Calculated properties

S3SnSr in Pm-3m; hybrid DFT (HSE06); density of states within about 0.2 eV of the Fermi level 0.276 states/eV per atom
BaNi3 in R-3m, -1.5% biaxial strain in the (0001) plane; TM; density of states within about 0.2 eV of the Fermi level 0.861 states/eV per atom; mean Fermi velocity 2.953 10⁵ m/s